Q: What does LAK on r²SCAN geometries give for an O atom (bonded to 2 Ga and 2 Zn at 1.85 to 2.23 Å) in underdense amorphous InGaZnO<sub>4</sub> of density 5.24 g/cm³ (quenched structure 7, no defects) (remark: such values missed their lab check; a learned potential made the glass)?
A: The ¹⁷O C_Q is 2.86 MHz.

Q: What does LAK on r²SCAN geometries give for an O atom (bonded to 4 In; 2.66 Å from the defect) at interstitial H (charge -1; as H on metal; nearest metals In at 1.9 Å, In at 1.9 Å, In at 2.4 Å, Zn at 2.7 Å and In at 3.0 Å) in amorphous InGaZnO_x (In/Ga/Zn molar ratio 10/1/1) (remark: such values missed their lab check; a learned potential made the glass; usually not the lowest form at this charge)?
A: The ¹⁷O C_Q is -2.07 MHz.